Calculated properties

At the DD-r2SCAN level, a Sr–vacancy defect pair (Sr_Hf–v_O) in monoclinic HfO2 (3-fold Hf-coordinated O site, mean distance 2.08 Å, total magnetic moment 0 μB for q = +2 and 1 μB for q = +1, metastable configuration for q = +1) (remark: one charge is never the lowest (negative U); from an extrapolated curve; such barriers missed their lab check, and real ones can be far lower) shows an electron capture barrier Eb (classical, CCD, initial charge state q = +2) of 0.23 eV. According to DD-r2SCAN, a Zr–vacancy defect pair (Zr_La–v_O) in A-La2O3 (global-minimum configuration found for each charge state) (remark: not checked against measurements) has a trace of the relaxation volume tensor for q = +1, EF at the VBM of -3.5 Å3, a relaxation volume in charge state +1 with the Fermi level at the conduction band minimum of -3.0 Å3, a sensitivity of the defect formation energy to biaxial tensile strain in the (001) plane, charge state +1, electron chemical potential at the VBM of 94 meV/%, a dE_f/dε for uniaxial stress ∥ [100] (ε > 0 in tension, q = +1, EF = E_VBM, min. over orientations) of -7 meV/% and a maximum strain derivative of the defect formation energy over orientations, uniaxial tension along [100], charge state +1, Fermi level at the VBM of 52 meV/%.